First-principles data

| crystal | space group | system | theory | remark | result |
|---|---|---|---|---|---|
| gaseous HfCl3(NH3) | - | name: amminetrichlorohafnium | ωB97M-V//ωB97X-D3(BJ) | not checked against measurements | vertical ionization energy 6.85 eV; adiabatic ionization energy (AIE) 5.86 eV; EA_v 0.59 eV; adiabatic EA 0.95 eV; first VDE of the corresponding monoanion 1.21 eV |
| bare monoclinic ZrO₂(-111) substrate | - | ordered monolayer of the thiol C12H10S (R-SH → RS* + H*, R = biphenyl-4-yl, H* on a surface anion) | BEEF-vdW on rev-vdW-DF2 geometries | this kind of calculation missed its lab check; at one density or more, protons moved, so the layer isn't quite the equation's product | surface density that minimises the energy per molecule, of the two values 2.25 and 4.51 2.25 molecules/nm² |
| antipolar o-Hf₀.₅Zr₀.₅O₂ (100) film (Pbca, freestanding, 7 cation layers thick) | - | indexed on a 10.0 × 5.2 × 5.1 Å cell, Hf and Zr in alternate planes, bare | HSE06 on r2SCAN+rVV10 geometries | not checked against measurements | E_surf (mean of both faces) 1.90 J m-2; energy above the bulk monoclinic (P21/c) polymorph 505.6 meV per cation; ΔE_bulk of the parent phase relative to the m-phase (P21/c) 55.4 meV per cation; absolute vacuum-level difference between the two surfaces 0.13 eV |
| P42/nmc tetragonal ZrO₂:N (3.12% of anion sites) with charge-compensating V_O (1.56% of O sites) | - | clamped to the polar phase's (001) plane at -2% biaxial strain, in its own lowest orientation, Zr32O61N2 cell | LDA | not checked against measurements | average high-frequency dielectric constant ε∞ 5.72 |
| non-crystalline InGaZnO₄ | - | O atom (bonded to 1 In, 1 Ga and 2 Zn; 2.97 Å from the defect) at an O vacancy holding one H (charge -1; as H on metal; the missing O was bonded to 3 In and 1 Ga; nearest metals Ga at 1.5 Å, Zn at 1.9 Å, Ga at 2.2 Å, Zn at 3.2 Å and Ga at 3.3 Å) | LAK on r2SCAN geometries | such values missed their lab check; a learned potential made the glass; metals trap two of the electrons, and in HSE06 such forms are almost never as stable as charge +1 | ¹⁷O NMR quadrupolar coupling parameter C_Q -2.40 MHz |
| EtCp(ads) → cyclo[C(CHCH₃)CHCHCHCH](ads) + H(ads) on Mo(110) | - | - | harmonic transition-state theory on RPBE//rev-vdW-DF2 | - | log10 k_fwd (s⁻¹) at 200 °C 10.3; log10 k_fwd (s⁻¹) at 300 °C 10.8; log10 k_fwd (s⁻¹) at 400 °C 11.1; log10 of the reverse rate constant in s⁻¹ at 300 °C, per site at unit coverages 7.8 |
| reaction Al(Cp)* → Al* + (Cp)* on Al-terminated Al3Ti(110) | - | - | rev-vdW-DF2 | - | d(Al–C) at the transition state for the bond being cleaved 2.56 Å; magnitude of the imaginary vibrational wavenumber at the saddle point, slab kept rigid 63 cm^-1; net Bader charge on the adsorbate in the activated complex -0.64 e; ZPE correction to Ea,fwd -0.05 eV |
| glassy AlN | - | reaction Al-N + HCl → Al-Cl + H-N of one molecule with one Al-N bond, at one 1.86 Å bond picked for a low transition state and for a low product, with the attacked Al bonded to 4 N, and the leaving N to 4 Al at angles of 86°, 107° and 162° to the bond | PBE0-D3(BJ) on r2SCAN+rVV10 geometries | the same calculation in r2SCAN+rVV10 missed its lab check on reaction energies; a learned potential made the glass; other bonds change too; the search is unsure in glasses with a metal; the molecule falls apart with no barrier; the attacked bond doesn't fully break | reaction energy relative to the gas-phase molecule and the pristine glass (negative = exothermic) -1.08 eV |
| surface-chlorinated monoclinic HfO₂(-111) (Cl coverage: 9.2 atoms/nm²) | - | reaction Hf(C2H5)2* + 2 Cl* → Hf vacancy + HfCl2(C2H5)2(g) at a top Hf atom (originally bonded to 4 O and 3 Cl), 1.31 nm² cell | RPBE//r2SCAN+rVV10 | not checked against measurements; includes the strain of a crowded layer; may include a rearrangement of the surface | desorption energy of the volatile etch product -0.46 eV |
| Cu in place of one Ni atom in the top plane of the Ni-terminated δ-Ni2Si(100) surface | - | axes b < a < c | BEEF-vdW on rescaled rev-vdW-DF2 geometries | the same calculation in rev-vdW-DF2 missed its lab check on pure metals | segregation energy relative to the equivalent site 4.4 Å below the surface (negative if this site is favored) -0.58 eV |
| O_i defect in amorphous In-Zn oxide, cation ratio In:Zn = 1:2 | - | at a site where it rests at charge 0 as a peroxide ion, with O bonded to In at 2.23 Å, In at 2.32 Å, and O bonded to In at 2.19 Å, In at 2.29 Å, In at 2.41 Å | r²SCAN | a learned potential made the glass; not checked against measurements, and a related check on crystals missed; one site in one model | transition level ε(0/−2) measured from the VBM 0.53 eV |
| Al₃Sc | - | non-close-packed step running along [11-2] on the (111) surface, L12 structure, unreconstructed, one layer high, from the vicinal (132) surface with terraces 5.8 Å wide, lowest-energy edge termination in PBEsol at midway chemical potentials, whose least coordinated atom is Sc with 6 neighbours, with 0.33 more Sc atoms per period than the crystal and its terraces would have | PBEsol | the same calculation in r2SCAN+rVV10 missed its lab check | ledge energy per edge period with μ at the mean of its pure-element bounds 1304 meV; ledge energy per unit length at the centre of the chemical potential window set by the pure elements 130.7 meV/Å; ledge energy per edge period in equilibrium with a pure aluminum reservoir 1618 meV; ledge energy per edge period in equilibrium with a pure scandium reservoir 991 meV |
| LaF₃(0001) surface | - | reaction LaCl* + F* + SiCl4(g) → LaCl2* + SiFCl3(g) at a top La atom (originally bonded to 9 F), 1.33 nm² cell | HSE06-D3(BJ)//r2SCAN+rVV10 | not checked against measurements | reaction energy of the ligand uptake step -0.72 eV |
| amorphous Si₃N₄ bearing 4.3 NH₂ groups and 4.3 NH groups per square nanometer | - | intact adsorbed SiH2Cl2, coverage 0.86 per nm² | r2SCAN on r2SCAN+rVV10 geometries | one small patch, and a learned potential made the glass; the surface is metastable, as it has a lower form | ΔE_vac relative to the adsorbate-free surface 1.11 eV |
| amorphous InGaO_x (In/Ga = 1/1) | - | Ga atom (bonded to 4 O at 1.82 to 1.87 Å) (the highest in coupling of 3 such), defect-free, quenched sample 4 | r2SCAN with semicore states | such values missed their lab check; a learned potential made the glass | NQCC C_Q for Ga-71 20.4 MHz |
| gaseous BH2⁻ | - | triplet, anion of: boron dihydride | ωB97X-D3(BJ) | a ground state's spin is unsure | ZPVE 0.372 eV |
| bare TiN(100) surface | - | bis(tert-butylimido)bis(dimethylamido)molybdenum adsorbed on a full inhibitor layer of trimethoxy(propyl)silane (bound by Si(nPr)(OMe)3 → SiC5H13O2* + CH3O*; 1.7 per nm²), 1.78 nm² cell, gas at 10 Pa | transition-state theory on rev-vdW-DF2//r2SCAN+rVV10 | not checked against measurements; its electronic state is in doubt; with estimated vibrations | log10 of the equilibrium site occupancy (fraction of sites) by the intact molecule at 250 °C, neglecting reactions -10.8 |
| Si(OSiH₃)₂F-OSiH₃ + HF₂⁻ + NH₄⁺ reaction (aqueous, Si-O cleavage, SiO₂ cluster model) | - | 3 further explicit waters, etchant at 1 mol/L, its parts already together, associative path | LC-ωPBE-D3(BJ)/SMD//B3LYP-D4 | this method missed its lab check | complexation free energy at 25 °C (reactant complex minus separated reactants) 35.6 kJ mol⁻¹; Gibbs energy of activation Δ‡G for TS1 measured from the isolated reactants (formation of the Si-F bond, 25 °C) 48.9 kJ mol⁻¹; ΔG(separated reactants → intermediate adduct) at 25 °C 15.5 kJ mol⁻¹; ΔG_TS2 (Si-O breaking + H transfer, T = 25 °C, relative to the free reactants) 58.7 kJ mol⁻¹; free energy of the product complex with respect to the isolated reactants at 25 °C 12.7 kJ mol⁻¹ |
| amorphous SiO₂ surface model (OH coverage = 4.1 nm⁻²) | - | band of the bend of OH bonded to Si (mixed with the Si-O stretch of OH bonded to Si; motion of the slab's own bonds; the higher in wavenumber of 2 such; one mode per cell) at the reacting site before the step O-H* + Si2Cl6 → O-Si(SiCl3)Cl2* + HCl (SiCl3 = trichlorosilyl), 1.5 nm² cell | PBEsol | not checked against measurements; one small patch, and a learned potential made the glass; less sure, as it couples to atoms that were held; rough, from few k-points | IIR per cell (in-plane, x + y) 280 km/mol |
| SiFI3 adsorbed on Si-terminated MnP-type RhSi(011) (axes b < a < c) | - | - | rev-vdW-DF2 | this method missed its lab check on binding energies; some starts fell apart, so it may be short-lived | adsorption Gibbs free energy ΔG_ads(T, p) at T = 200 °C and p = 10 Pa, harmonic approximation 0.45 eV; adsorption Gibbs free energy ΔG_ads(T, p) at T = 300 °C and p = 10 Pa, harmonic approximation 0.72 eV; adsorption Gibbs free energy ΔG_ads(T, p) at T = 400 °C and p = 10 Pa, harmonic approximation 0.98 eV |
| Hf₂Si | I4/mcm, no. 140 | O substituting for Si in an off-center position | r²SCAN | not checked against measurements | E_f − E_f,min for O sites, Hf-rich limit bounded by zero native defect formation energy 0.05 eV; E_f − E_f,min for O sites, Si-rich limit bounded by zero native defect formation energy 4.48 eV; formation energy relative to the most stable O site, at the midpoint of the chemical potential range 2.27 eV |
| amorphous SiBCN with 8% H (modelled as Si28B24N54C8H10) | - | reaction Si-N + HF → Si-F + H-N of one molecule with one Si-N bond, at one 1.83 Å bond picked for a low product, with the attacked Si bonded to 3 N and 1 C, and the leaving N to 1 B and 2 Si at angles of 97° and 127° to the bond, before the molecule comes | r2SCAN+rVV10 | the glass is a bond-switching model | Bader charge on Si at the site of attack 2.99 e; Bader charge of the leaving nitrogen -2.28 e |
| amorphous Al₂O₃ with OH (rearranged, 5.4 HCl adsorbed per nm²) | - | 1.11 nm² cell | r2SCAN+rVV10 | a rebuilt layer, which a real surface needn't reach; from a provisional projection; one patch of a glass that a learned potential made | mean ICOHP of the intact Al–O back bonds before modification, for surface Al bonded to 1 Cl of the added atoms -6.04 eV; avg. ICOHP (Al–O back bonds, intact), after modification, surface Al bound to 1 added Cl -5.70 eV |
| tetragonal (P42/nmc) HfO2 with Sc on 12.5% of the cation sites and compensating vacancies on 3.12% of the O sites | - | clamped to the polar phase's (001) plane at +2% biaxial strain, in its own lowest orientation, one quasi-random Hf28Sc4O62 cell | r2SCAN+rVV10 | the tetragonal cell is distorted, and is tetragonal only on average | effective coordination number (ECN) of Sc 5.5; mean Sc bond length 2.124 Å; effective coordination number (ECN) of Hf 6.2; mean Hf bond length 2.120 Å; effective coordination number (ECN) of O 3.2; mean O bond length 2.124 Å |
| HNMe2 adsorbed on bare β-Mo2N(001) | - | coverage 0.69 per nm², intact | r2SCAN+rVV10 | the surface is metastable, as it has a lower form | q_ads (Bader, net) 0.02 e; ΔΦ_ads -0.58 eV |
| polar orthorhombic (Pca21) Hf₀.₅Zr₀.₅O₂ with Ga on 6.25% of the cation sites and compensating vacancies on 1.56% of the O sites | - | (001) film at 0% biaxial strain, one quasi-random Hf15Zr15Ga2O63 cell, single domain, axis 1 the long one and 3 along the polarization as counted from fluorite | LDA | not checked against measurements | effective piezoelectric coefficient d33,f of a clamped film along the film normal -3.07 pm/V |
| MFM capacitor at 0 V (ferroelectric: tetragonal P4mm PbTiO₃ (001), both electrodes: Pt (001)) | - | 17 cation planes thick, ending in PbO, fcc Pt strained to fit the film, single domain, with Ba in place of all the outermost cations at its top interface, polarized toward the top interface | PBEsol on r2SCAN+rVV10 geometries | the same calculation in HSE06 missed its lab check; carriers spilled into the film in r2SCAN+rVV10, so barriers and fields reflect a pinned band edge, not the interface | electron SBH at the interface on the tail side of the polarization vector 0.98 eV; electron barrier height for polarization directed toward the interface -0.14 eV; hole SBH at the interface on the tail side of the polarization vector 0.67 eV; hole injection barrier at the electrode to which the polarization points 1.78 eV |
| (0001)-oriented wurtzite GaN between short-circuited carbon-terminated TaC(111) electrodes | - | 8 cation planes thick, rock-salt TaC strained to fit the film, single domain | r2SCAN+rVV10 | not checked against measurements; an interface reacted | normal component of the zero-field polarization for the geometry of the film's central layers, measured from the centrosymmetric layered hexagonal structure 135.8 μC cm⁻²; electric flux density D at mid-thickness of the film 138.4 μC cm⁻²; perpendicular strain ε⊥ at the centre of the film, measured from bulk with the same in-plane lattice -0.1 % |
| β-ZrF₄ (-111) surface | - | ligand transfer F* + SiHCl(CH3)2 → Cl* + SiHF(CH3)2, which hands Cl to a top Zr atom (originally bonded to 6 F), 1.80 nm² cell | transition-state theory on rev-vdW-DF2//r2SCAN+rVV10 | r2SCAN+rVV10 missed its lab check on barriers; the barrier may be largely the molecule's release from another site | log10 of the reaction rate per free site (s⁻¹) from the gas at 1 Torr and 150 °C -5.7; log10 of the reaction rate per free site (s⁻¹) from the gas at 1 Torr and 250 °C -4.5; log10 of the reaction rate per free site (s⁻¹) from the gas at 1 Torr and 350 °C -3.7; log10 of the surface reaction rate constant in s⁻¹ at 150 °C, from the adsorbed state 1.0; log10 of the surface reaction rate constant in s⁻¹ at 250 °C, from the adsorbed state 3.1; log10 of the surface reaction rate constant in s⁻¹ at 350 °C, from the adsorbed state 4.6 |
| Rh(C₂H₄)(PF₃)₂* → Rh(PF₃)₂* + C₂H₄* on Al/Rh-terminated RhAl(110) | - | - | rev-vdW-DF2 | this method missed its lab check; no saddle was found on the path | activation energy along the proposed path, from the adsorbed reactant 0.24 eV |
| substitutional Cl at the O site in a-InGaZnO with In:Ga:Zn = 2:1:1 | - | mean over sites, Fermi level at the conduction band minimum, against ½Cl2 and ½O2 | HSE06 | a learned potential made the glass; not checked against measurements; some of its traps are shallow in r2SCAN, and may ionise in a larger cell | E_f (q = -1) 2.95 eV |
| amorphous In-Ga-Zn oxide (In:Ga:Zn = 1:4:1) | - | O atom (bonded to 2 Ga and 1 Zn; 3.91 Å from the defect) at an O vacancy (charge 0; the missing O was bonded to 1 In and 2 Ga; nearest metals Ga at 1.3 Å, Ga at 1.6 Å, In at 2.2 Å, In at 3.4 Å and Ga at 3.4 Å) | r²SCAN | such values missed their lab check; a learned potential made the glass; the sign means little, as η is near 1 | ¹⁷O NMR quadrupolar coupling parameter C_Q 3.85 MHz; electric field gradient asymmetry parameter 0.95 |